DFT results

* Mg at the coincidence interface of Cu(111) with Ta-terminated trigonal Ta2N(0001), one solute atom per 0.72 nm², matched at 13:9 surface cells, rotated by 13.9°, Ta2N strained by -1.2% and -1.2%: r2SCAN meta-GGA (remark: this method missed its lab check; an idealized interface, with no sites tried inside the Ta2N; the conductor would break within itself first) change in Griffith work of interfacial separation per solute atom (Rice-Wang, negative if embrittling), solute on the copper fracture surface -0.46 eV, ΔW_sep per unit area, solute staying with the Cu slab on separation -0.10 J/m^2